At the r²SCAN level, H_i in VP4 [C2/c, no. 15] shows a single-atom hydrogen binding energy in the host of -0.56 eV, a volume change on inserting one H atom of -0.8 Å^3 and a total magnetic moment of the cell with one extra H atom relative to the pristine cell of 1 μ_B. At the r²SCAN level, interstitial H in Li2LaCu4 [I4/mmm] shows a single-atom hydrogen binding energy in the host of 0.41 eV, a volume change on inserting one H atom of 5.0 Å^3 and a total magnetic moment of the cell with one extra H atom relative to the pristine cell of 0.00 μ_B. At the r²SCAN level, H_i in Cu4Zr3Si6 [I4/mmm, no. 139] (remark: in a cell of 26 atoms) shows a single-atom hydrogen binding energy in the host of -0.45 eV and a volume change on inserting one H atom of 2.9 Å^3. According to r²SCAN, H_i in Cd2Au4La [I4/mmm, no. 139] has a single-atom hydrogen binding energy in the host of -0.35 eV, a volume change on inserting one H atom of 2.1 Å^3 and a total magnetic moment of the cell with one extra H atom relative to the pristine cell of 0.00 μ_B. At the LAK level, interstitial H in Nb2Be3Si [Fmmm] shows a single-atom hydrogen binding energy in the host of 0.03 eV, a volume change on inserting one H atom of 1.0 Å^3 and a total magnetic moment of the cell with one extra H atom relative to the pristine cell of 0.00 μ_B. According to r²SCAN, H_i in NiBaGe [Pnma, no. 62] has a single-atom hydrogen binding energy in the host of 0.24 eV, a volume change on inserting one H atom of 4.7 Å^3 and a total magnetic moment of the cell with one extra H atom relative to the pristine cell of 0.00 μ_B. According to r²SCAN, H_i in Pd12Mo [Im-3, no. 204] has a single-atom hydrogen binding energy in the host of 0.22 eV, a volume change on inserting one H atom of 1.7 Å^3 and a total magnetic moment of the cell with one extra H atom relative to the pristine cell of 0.00 μ_B. At the r²SCAN level, interstitial H in Sr2Pt3In4 [P-62m] shows a single-atom hydrogen binding energy in the host of 0.02 eV, a volume change on inserting one H atom of 2.4 Å^3 and a total magnetic moment of the cell with one extra H atom relative to the pristine cell of 0.00 μ_B. At the r²SCAN level, H_i in Al3Hf3C5 [P6_3/mmc, no. 194] shows a single-atom hydrogen binding energy in the host of -1.29 eV, a volume change on inserting one H atom of 3.0 Å^3 and a total magnetic moment of the cell with one extra H atom relative to the pristine cell of 0.00 μ_B. According to r²SCAN, H_i in NiGeSb [P2_1/c, no. 14] has a single-atom hydrogen binding energy in the host of -0.67 eV, a volume change on inserting one H atom of 7.2 Å^3 and a total magnetic moment of the cell with one extra H atom relative to the pristine cell of 0.00 μ_B. At the r²SCAN level, interstitial H in Hf11N12 [P-1] shows a single-atom hydrogen binding energy in the host of -1.02 eV, a volume change on inserting one H atom of 3.2 Å^3 and a total magnetic moment of the cell with one extra H atom relative to the pristine cell of 0.00 μ_B. At the r²SCAN level, H_i in Ga3NiZr2 [Cm, no. 8] shows a single-atom hydrogen binding energy in the host of 0.46 eV, a volume change on inserting one H atom of 1.1 Å^3 and a total magnetic moment of the cell with one extra H atom relative to the pristine cell of 0.00 μ_B. At the r²SCAN level, H_i in AlRh5Zr2 [Pbam, no. 55] shows a single-atom hydrogen binding energy in the host of 0.15 eV, a volume change on inserting one H atom of 2.6 Å^3 and a total magnetic moment of the cell with one extra H atom relative to the pristine cell of 0.00 μ_B. At the BEEF-vdW level, interstitial H in Sc3Ni2In4 [P-6] (remark: in a cell of 18 atoms) shows a single-atom hydrogen binding energy in the host of 0.48 eV and a volume change on inserting one H atom of 1.6 Å^3. According to r²SCAN, interstitial H in Ruddlesden-Popper Ba2ZrO4 [I4/mmm] has a single-atom hydrogen binding energy in the host of -1.82 eV, a volume change on inserting one H atom of 6.8 Å^3 and a total magnetic moment of the cell with one extra H atom relative to the pristine cell of 1 μ_B. At the r²SCAN level, H_i in beta-ZrSi [Cmcm, no. 63] shows a single-atom hydrogen binding energy in the host of -0.13 eV, a volume change on inserting one H atom of 1.0 Å^3 and a total magnetic moment of the cell with one extra H atom relative to the pristine cell of 0.00 μ_B.